[DFT (r2SCAN)] Au4ZrO4 (No. 1): formation energy = -1.25 eV/atom
[DFT (r2SCAN)] Li2IrTeSe5 (No. 2): formation energy = -0.57 eV/atom
[r²SCAN+rVV10] YZn3GaBi4 (No. 147): formation energy = -0.23 eV/atom
[r²SCAN+rVV10] SrAuAs (No. 194): formation energy = -1.05 eV/atom
[DFT (r2SCAN)] Ag2OF (No. 14): formation energy = -0.64 eV/atom
[DFT (r2SCAN)] NiAlGe2 (P4/nmm), no spin: formation energy = -0.20 eV/atom
[DFT (r2SCAN)] BaAlRhO4 (P21/m): formation energy = -2.40 eV/atom
[DFT (r2SCAN)] CuGa2VN4 (No. 164): formation energy = -0.41 eV/atom
[r²SCAN+U] Ca2Cu3Mn3Ti2Tc6O24 (P1): formation energy = -2.08 eV/atom
[DFT (r2SCAN)] MgAu (P42/mmc): formation energy = -0.54 eV/atom
[r²SCAN+U] ZrTiVO6 (No. 40): formation energy = -3.11 eV/atom
[DFT (r2SCAN)] CaSO4 (No. 152): formation energy = -2.35 eV/atom; vs experiment: CaSO4 (anhydrite, Cmcm): formation enthalpy = -342.4 kcal/mol (298 K)
[r²SCAN+rVV10] Ti2MoAs5 (No. 12): formation energy = -0.54 eV/atom
[r²SCAN+U] La2VO5 (No. 4): formation energy = -3.38 eV/atom
[DFT (r2SCAN)] V11Mn8Al5 (No. 123): formation energy = -0.29 eV/atom
[r²SCAN+rVV10] CoRhBi (I-4m2): formation energy = 0.35 eV/atom
[DFT (r2SCAN)] Ba2ZnO3 (No. 15): formation energy = -2.46 eV/atom
[r²SCAN+rVV10] MnSb2Se5 (No. 11): formation energy = -0.40 eV/atom
[DFT (r2SCAN)] Li5NbP3 (Imm2): formation energy = -0.77 eV/atom
[DFT (r2SCAN)] InAl(BO3)2 (No. 5): formation energy = -2.56 eV/atom
[r²SCAN+rVV10] AgCoS2 (No. 166): formation energy = -0.41 eV/atom
[DFT (r2SCAN)] Al2ZrN3 (P63mc): formation energy = -1.62 eV/atom
[r²SCAN+rVV10] AlCrGeSe5 (No. 14): formation energy = -0.66 eV/atom
[r²SCAN+U] BaNi2TiO6 (No. 12): formation energy = -2.17 eV/atom
[r²SCAN+U] CsFeO2 (No. 15): formation energy = -1.65 eV/atom
[DFT (r2SCAN)] Sr3Zr2O7 (I4/mmm): formation energy = -3.45 eV/atom
[hybrid DFT (HSE06)] MnO (No. 29): formation energy = -1.90 eV/atom; vs experiment: MnO (cubic, Fm-3m): formation enthalpy = -385 kJ/mol (298 K)
[r²SCAN+rVV10] TiSe2 (No. 166): formation energy = -1.29 eV/atom
[DFT (r2SCAN)] Nb2MnC2 (No. 164): formation energy = -0.18 eV/atom
[r²SCAN+rVV10] HfTa2O7 (No. 46): formation energy = -3.31 eV/atom
[HSEsol] BaPdO2 (No. 62): formation energy = -1.80 eV/atom
[r²SCAN+U] Fe3AsO6 (No. 8): formation energy = -1.42 eV/atom